First-principles data

PBEsol+D4 gives GaBN2 [P-4m2] (remark: doubtful: the cell and its end members may not have kept one structure) an energy of mixing from GaN and BN in the F-43m structure of 328.2 meV/atom.